DFT results

We ran HISS on a (100) slab of TiCoSn [Pnma] (12.4 Å slab) and found that its work function φ is 4.25 eV.
We ran r2SCAN on the (110) surface of half-Heusler TiIrAs [F-43m] (8.3 Å film) and found that its average nearest-neighbor distance is 2.474 Å, its height difference between the highest and lowest nuclei in the film is 6.494 Å and its shortest interatomic contact is 2.401 Å.
We ran vdW-DF-cx on the (110) surface of ZrTi2V2N5 [I4/mmm] (8.5 Å film) and found that its work function φ is 2.88 eV.
When Cu incorporated on the Si sublattice in A15 Mo3Si (on 1 of 8 sublattice sites) is calculated with PBEsol, the near-Fermi-level density of states (DOS, window half-width ≈ 0.4 eV) is 0.471 states/eV per atom.
We ran r2SCAN on a (001) slab of BiMnO3 [Pnma] (10.8 Å slab) and found that its average nearest-neighbor distance is 1.984 Å, its height difference between the highest and lowest nuclei in the film is 9.813 Å and its shortest interatomic contact is 1.858 Å.
We ran HSE06 on a (001) slab of α-RhBi2 (9.3 Å slab) and found that its near-Fermi-level density of states (DOS, window half-width ≈ 0.2 eV) is 0.499 states/eV per atom.
When WRu2Ni2 [Fmm2] is calculated with rev-vdW-DF2, the near-Fermi-level density of states (DOS, window half-width ≈ 0.4 eV) is 1.243 states/eV per atom.
We ran PET-MAD-S 1.6 (machine-learned potential) on Ge incorporated on the As sublattice (site 1 of 2) in ordered Ta0.5Nb0.5As0.5P0.5 [Cc] (on 1 of 8 sublattice sites) and found that its ΔE_sub is 0.71 eV.